Calculated properties

CdSn2Se3 (I4/mmm, no. 139); TASK; density of states N(E) averaged over approximately EF ± 0.2 eV 0.038 states/eV per atom
ScHf2Fe9 (R-3m, no. 166), uniaxial strain ∥ [0001]: -4.5%, transverse dimensions constant; vdW-DF2; net magnetization 0.83 μ_B/atom
GdPd2Si2 (I4/mmm, no. 139), uniaxial strain ε = -4.5% along [001]; HSE03; density of states N(E) averaged over approximately EF ± 0.2 eV 0.339 states/eV per atom; spin polarisation near the Fermi level -1.77 %; highest spin magnetic moment among all atomic sites 7.107 μ_B
InGaS3 (Cmc2_1, no. 36), uniaxial strain ε = +0.5% along [001]; rev-vdW-DF2; atomic volume 22.6 Å3/atom